Simulation summary

fluorinated wurtzite ZnO(10-10) slab, 11.9 F per nm², surface Zn atom (bonded to O and 2 F, and to Cl of the adsorbate; 0.2 Å below the adsorbate-free surface's top heavy atom) beside intact adsorbed SiMe3Cl, coverage 0.75 × 10¹⁴ cm⁻²
functional: r2SCAN ΔSCF on r2SCAN+rVV10 geometries
remark: its lab check passed, but had no case like this; the surface is metastable, as it has a lower form; at best metastable, as a reacted form is lower; a bond of the surface opens
binding energy offset of the zinc 2p3/2 photoemission peak from the substrate's own peak: 0.79 eV
initial-state contribution to the Zn 2p3/2 core-level shift relative to the substrate peak: 0.10 eV
core-hole screening contribution to the Zn 2p3/2 BE shift relative to the substrate signal: 0.69 eV